Computed values

CdCl2-type CoCl2 (R-3m), +0.8% uniaxial strain along [11-20]
functional: rVV10
lowest optical phonon frequency at Γ (imaginary shown as negative): 150.5 cm^-1

monoclinic HfMg4O8Si (No. 12)
functional: GGA-PBE
remark: doubtful
hole effective mass (harmonic mean over directions): 3.339 mₑ

Ba2OCl2 (Ibam)
functional: DFT-LDA
mass density: 4.503 g/cm3
nearest-neighbor distance averaged over all atoms: 2.706 Å
a: 7.023 Å
b-axis lattice constant: 12.11 Å
c-axis lattice parameter: 6.273 Å
avg. NN distance at the Cl site (10 neighbors): 3.439 Å

rhombohedral Al2AsP (No. 160)
functional: GGA-PBE
remark: without LO-TO splitting
top zone-centre optical mode: 409 cm^-1

Ta3MoC4 (Pm-3m)
functional: GGA-PBE
cell volume per atom: 11 Å^3/atom

Sc3SiVO9 (P63)
functional: PBE+U
magnetic moment: 0.0 Bohr magnetons per atom

orthorhombic SSe4Sn5 (No. 71)
functional: GGA-PBEsol
E_form: -0.4 eV atom⁻¹

orthorhombic iridium platinum nickel silicide Ir2PtNiSi4 (No. 38), (010) in-plane biaxial strain of -2.4%
functional: PET-OMat-S (machine-learned potential)
cell volume per atom: 14 Å^3/atom

hexagonal CN2NbTa2 (No. 187)
functional: r2SCAN meta-GGA
cell volume per atom: 11 Å^3/atom

tetragonal PtAl3 intermetallic (No. 123)
functional: GGA-PBEsol
remark: doubtful
Fermi-surface average of v_F: 7.992 10⁵ m/s

spinel CdIn2O4 (Fd-3m)
functional: LAK
remark: doubtful
hole effective mass (harmonic mean over directions): 7.884 mₑ

monoclinic titanium vanadium oxide TiV3O8 (No. 8)
functional: r2SCAN meta-GGA
DOS near E_F (about ±0.4 eV): 0.246 states/eV per atom
spin polarization near the Fermi level: 99.72 %
maximum local spin moment: 1.230 μ_B